DFT results

crystal, symmetry, case, method, remark, A(¹¹⁵In) principal value (smallest in magnitude) [MHz], ¹¹⁵In A-tensor principal component (middle in magnitude) [MHz], ¹¹⁵In hyperfine A-tensor eigenvalue with the largest absolute value [MHz]
bixbyite In2O3, Ia-3, "interstitial H next to interstitial O, charge 0, spin 1/2, about C1 symmetry, nucleus: In with 6 O at 2.13 to 2.21 Å, 2.13 Å from the atom with the most spin", HSE06 hybrid DFT, this charge is never the stable one; the isotropic part lacks core polarization, -128, -132, -134
InGaZnO₄, #10, "V(In)–Hf(In) center, Ga and Zn ordered in rows, charge -1, spin 1/2, on the In site with 6 O at a mean 2.19 Å and the In site with 6 O at a mean 2.19 Å, about C1 symmetry, nucleus: In with 6 O at 2.10 to 2.26 Å, 2.23 Å from the atom with the most spin", HSE06 hybrid DFT, the isotropic part lacks core polarization, -75.6, -76.7, -82.7